DFT results

We ran DD-RSH-CAM on CuAlSnSe₄ in No. 82 and found that its theoretical band-gap energy is 1.94 eV. In the lab, CuAlSnSe4 (tetragonal) shows a band gap of 1.9 eV.
When InTlBi₂ in No. 122 is calculated with r²SCAN+SOC, the theoretical band-gap energy is 0.00 eV.
We ran HSE06 on SnHg₅Se₅Te in No. 156 and found that its theoretical band-gap energy is 0.00 eV.
When TlTeO₃F in No. 11 is calculated with TASK, the theoretical band-gap energy is 2.18 eV.
We ran PBEsol on IrCoGeSi in Pmn21 and found that its theoretical band-gap energy is 0.00 eV.
When Al₃P₂As in No. 186 is calculated with vdW-DF2, the theoretical band-gap energy is 1.85 eV.
When ZrTiPt2Si2 in P-4m2 (-4.5% biaxial strain in the (001) plane) is calculated with PBEsol+DMFT, the theoretical band-gap energy is 0.81 eV.
When Cu₃Sc₃SiSe₈ in No. 81 is calculated with evGW@r²SCAN, the theoretical band-gap energy is 2.58 eV.
When Mg₃Zn₃GeS₈ in No. 12 is calculated with HSE06, the theoretical band-gap energy is 1.21 eV.
We ran SG4 on MoRu₃Si₂ in No. 123 and found that its theoretical band-gap energy is 0.00 eV.
We ran HISS on AgCuGa₂Te₃S in No. 8 (-1.5% biaxial strain in the (001) plane) and found that its theoretical band-gap energy is 1.03 eV.
When Cd2CuZnO4 in P-42m is calculated with HSE06 (remark: doubtful), the theoretical band-gap energy is 1.45 eV.